1. TaPdPt6 (P4/mmm): r2SCAN electrons per atom (filled shells, Ta 5d) 3.7, band centre from the Fermi level (filled shells, Ta 5d) -3.92 eV, electrons per atom (filled shells, Pd 4d) 9.3, band centre from the Fermi level (filled shells, Pd 4d) -2.47 eV, electrons per atom (filled shells, Pt 5d) 8.9, band centre from the Fermi level (filled shells, Pt 5d) -3.60 eV
2. hexagonal Sb₂Si₃O₉ (P6₃/m, No. 176): r²SCAN+rVV10 electrons per atom (filled shells, O 2p) 5.1, band centre from the valence band top (filled shells, O 2p) -3.61 eV
3. cubic Ir₂La₄F (Fd3̄m, No. 227): r2SCAN electrons per atom (filled shells, La 5d) 2.0, band centre from the Fermi level (filled shells, La 5d) -2.26 eV, electrons per atom (filled shells, La 4f) 0.2, band centre from the Fermi level (filled shells, La 4f) -2.34 eV, electrons per atom (filled shells, Ir 5d) 8.0, band centre from the Fermi level (filled shells, Ir 5d) -2.72 eV
4. Y3Zn4In2 (C2/m): r2SCAN electrons per atom (filled shells, Y 4d) 2.4, band centre from the Fermi level (filled shells, Y 4d) -1.95 eV, electrons per atom (filled shells, Zn 3d) 9.9, band centre from the Fermi level (filled shells, Zn 3d) -7.36 eV, electrons per atom (filled shells, In 5s) 1.3, band centre from the Fermi level (filled shells, In 5s) -6.04 eV
5. monoclinic In₂AuPd₈ (C2/m, No. 12): r2SCAN electrons per atom (filled shells, Pd 4d) 9.4, band centre from the Fermi level (filled shells, Pd 4d) -2.44 eV, electrons per atom (filled shells, Au 5d) 9.7, band centre from the Fermi level (filled shells, Au 5d) -4.05 eV, electrons per atom (filled shells, In 5s) 1.0, band centre from the Fermi level (filled shells, In 5s) -6.40 eV
6. hexagonal In₂HgMg₃Gd₃ (P6̄2m, No. 189): r2SCAN electrons per atom (filled shells, Gd 5d) 2.3, band centre from the Fermi level (filled shells, Gd 5d) -1.49 eV, electrons per atom (filled shells, Gd 4f) 7.0, band centre from the Fermi level (filled shells, Gd 4f) -5.61 eV, electrons per atom (filled shells, Hg 5d) 9.9, band centre from the Fermi level (filled shells, Hg 5d) -7.72 eV
7. orthorhombic GaV₂Ti (Ama2, No. 40): r2SCAN electrons per atom (filled shells, Ti 3d) 2.9, band centre from the Fermi level (filled shells, Ti 3d) -1.61 eV, electrons per atom (filled shells, V 3d) 3.9, band centre from the Fermi level (filled shells, V 3d) -1.50 eV, electrons per atom (filled shells, Ga 4s) 1.2, band centre from the Fermi level (filled shells, Ga 4s) -7.16 eV
8. trigonal Ru₂YBa₃O₉ (P3̄m1, No. 164): r2SCAN electrons per atom (filled shells, O 2p) 5.0, band centre from the Fermi level (filled shells, O 2p) -3.60 eV
9. monoclinic NpAc₂K₃S₆ (C2/m, No. 12): r²SCAN+rVV10 electrons per atom (filled shells, Np 5f) 4.2, band centre from the valence band top (filled shells, Np 5f) -0.24 eV, electrons per atom (filled shells, S 3p) 4.8, band centre from the valence band top (filled shells, S 3p) -2.57 eV
10. cubic Ni₃CoSi₈ (Pm3̄m, No. 221): r2SCAN electrons per atom (filled shells, Co 3d) 8.1, band centre from the Fermi level (filled shells, Co 3d) -3.03 eV, electrons per atom (filled shells, Ni 3d) 8.9, band centre from the Fermi level (filled shells, Ni 3d) -3.91 eV, electrons per atom (filled shells, Si 3p) 2.8, band centre from the Fermi level (filled shells, Si 3p) -5.29 eV
11. Ca2Ni4Ge3As (P4mm): r2SCAN electrons per atom (filled shells, As 4s) 1.7, band centre from the Fermi level (filled shells, As 4s) -11.98 eV, electrons per atom (filled shells, As 4p) 4.1, band centre from the Fermi level (filled shells, As 4p) -4.20 eV
12. rhombohedral Sn₂Rh₃Ti₂ (R3m, No. 160): r2SCAN electrons per atom (filled shells, Sn 5p) 2.9, band centre from the Fermi level (filled shells, Sn 5p) -3.85 eV
13. tetragonal CuCo₂Sc₃ (P4/mmm, No. 123): r2SCAN electrons per atom (filled shells, Sc 3d) 2.0, band centre from the Fermi level (filled shells, Sc 3d) -1.86 eV, electrons per atom (filled shells, Co 3d) 7.9, band centre from the Fermi level (filled shells, Co 3d) -1.92 eV, electrons per atom (filled shells, Cu 3d) 9.7, band centre from the Fermi level (filled shells, Cu 3d) -3.42 eV
14. Cs2TlAlAs2 (Ibam): r²SCAN+rVV10 electrons per atom (filled shells, Cs 5p) 5.9, band centre from the valence band top (filled shells, Cs 5p) -10.06 eV, electrons per atom (filled shells, Tl 6s) 1.8, band centre from the valence band top (filled shells, Tl 6s) -5.65 eV, electrons per atom (filled shells, Tl 6p) 1.3, electrons per atom (filled shells, Al 3p) 1.8
15. BaSbO2F (Cmcm): r2SCAN electrons per atom (filled shells, Ba 5p) 5.9, band centre from the valence band top (filled shells, Ba 5p) -11.25 eV, electrons per atom (filled shells, Sb 5s) 1.4, band centre from the valence band top (filled shells, Sb 5s) -6.49 eV, electrons per atom (filled shells, Sb 5p) 1.7, band centre from the valence band top (filled shells, Sb 5p) -3.35 eV
16. PdV2O6 (C2/c): r2SCAN electrons per atom (filled shells, Pd 4d) 8.4, band centre from the valence band top (filled shells, Pd 4d) -2.31 eV, electrons per atom (filled shells, V 3d) 2.9, band centre from the valence band top (filled shells, V 3d) -4.71 eV, electrons per atom (filled shells, O 2p) 4.7, band centre from the valence band top (filled shells, O 2p) -4.00 eV
17. La3Mg (C2/m): r2SCAN electrons per atom (filled shells, La 5d) 2.5, band centre from the Fermi level (filled shells, La 5d) -0.91 eV, electrons per atom (filled shells, La 4f) 0.1, band centre from the Fermi level (filled shells, La 4f) -0.56 eV
18. monoclinic K₆IBr₃Cl₂ (C2/m, No. 12): r²SCAN+rVV10 electrons per atom (filled shells, K 3p) 6.0, band centre from the valence band top (filled shells, K 3p) -11.77 eV, electrons per atom (filled shells, I 5p) 5.7, band centre from the valence band top (filled shells, I 5p) -0.33 eV, electrons per atom (filled shells, Br 4p) 5.8, band centre from the valence band top (filled shells, Br 4p) -0.80 eV
19. K4Pa3NpN8 (R-3m): r2SCAN electrons per atom (filled shells, Np 6d) 1.8, band centre from the valence band top (filled shells, Np 6d) -3.03 eV, electrons per atom (filled shells, Np 5f) 3.7, band centre from the valence band top (filled shells, Np 5f) -1.20 eV, electrons per atom (filled shells, N 2p) 3.9, band centre from the valence band top (filled shells, N 2p) -2.40 eV
20. monoclinic Al₇Ag₄Ba₃ (C2/m, No. 12): r2SCAN electrons per atom (filled shells, Ba 5p) 6.0, band centre from the Fermi level (filled shells, Ba 5p) -13.79 eV, electrons per atom (filled shells, Ag 4d) 9.8, band centre from the Fermi level (filled shells, Ag 4d) -5.53 eV, electrons per atom (filled shells, Al 3p) 2.5, band centre from the Fermi level (filled shells, Al 3p) -2.81 eV
21. orthorhombic Ir₂Mo (Cmcm, No. 63): r2SCAN electrons per atom (filled shells, Mo 4d) 5.2, band centre from the Fermi level (filled shells, Mo 4d) -3.11 eV, electrons per atom (filled shells, Ir 5d) 7.8, band centre from the Fermi level (filled shells, Ir 5d) -3.67 eV
22. rhombohedral ZnGeS₃O₁₂ (R3c, No. 161): r2SCAN electrons per atom (filled shells, S 3p) 1.2, band centre from the valence band top (filled shells, S 3p) -6.35 eV, electrons per atom (filled shells, O 2p) 4.9, band centre from the valence band top (filled shells, O 2p) -3.09 eV
23. monoclinic PaAgNa₂Se₄ (P2/m, No. 10): r²SCAN+rVV10 electrons per atom (filled shells, Ag 4d) 9.9, band centre from the valence band top (filled shells, Ag 4d) -3.35 eV, electrons per atom (filled shells, Pa 6d) 2.7, electrons per atom (filled shells, Pa 5f) 1.7, band centre from the valence band top (filled shells, Pa 5f) -1.74 eV, electrons per atom (filled shells, Se 4p) 4.7
24. tetragonal PdRh₄Ta₅ (P4/mmm, No. 123): r2SCAN electrons per atom (filled shells, Ta 5d) 3.9, band centre from the Fermi level (filled shells, Ta 5d) -2.60 eV, electrons per atom (filled shells, Rh 4d) 8.2, band centre from the Fermi level (filled shells, Rh 4d) -3.17 eV, electrons per atom (filled shells, Pd 4d) 9.1, band centre from the Fermi level (filled shells, Pd 4d) -3.96 eV